Computed values

## a-SiO₂ with 4.1 F atoms/nm², etch step (*O)2SiF2 + ClF3(g) → (*O)SiF3 + *OClF2 (ClF3 breaking the Si-O back bond; once the site has reacted with 1 HF), at the Si that starts bonded to F at 1.56, F at 1.57, O at 1.60 and O at 1.60 Å, whose 1.60 Å bond breaks, 1.45 nm² cell
HSE06-D3(BJ)//r2SCAN+rVV10 results
remark: r2SCAN+rVV10 missed its lab check on barriers; a lower path may exist; one patch of a glass that a learned potential made; one site of one small amorphous model; the surface is metastable, as it has a lower form
barrier height ΔE‡ above the adsorbed pre-reaction complex: 0.78 eV
E_TS (relative to separated reactants): 0.51 eV
reverse barrier: 0.77 eV
overall activation energy (maximum energy increase from any state to any subsequent state): 0.78 eV